Simulation summary

Q: What does HSEsol give for a neutral Cu-on-Pt antisite (next to 4 Cu and 8 Pt) in Pt3Cu2 (P4/m) (30-atom cell)?
A: The density of states within about 0.4 eV of the Fermi level is 0.550 states/eV per atom.

Q: What does r2SCAN give for the (11-20) surface of LiMnIrO6 (P312) (5.0 Å film)?
A: The magnetic moment is 0.33 μB/atom.